At the r2SCAN+rVV10 level, one CO molecule on free-standing monolayer h-BN with a triangular nine-atom hole (six B and three N) whose 9 rim atoms each carry one H (in its physisorption well on the way in) shows a nearest O–H distance (O in the molecule, H in the sheet) of 2.81 Å, a nearest C–B distance (C in the molecule, B in the sheet) of 3.61 Å, a O-C bond length in the molecule of 1.135 Å, a maximal single-atom displacement in the host sheet of 0.06 Å and a total magnetization of 0.00 μ_B.